r²SCAN run on Zr2GaAl2 (No. 43) finished: mean imaginary dielectric constant ε₂ due to interband transitions at wavelengths of 800 to 2500 nm = 28